DFT results

| formula | symmetry | theory | remark | E − E_rutile [meV per atom] |
|---|---|---|---|---|
| MgH2 | Pnma | SCAN | doubtful: it includes the strain energy of another functional's geometry | 92.17 |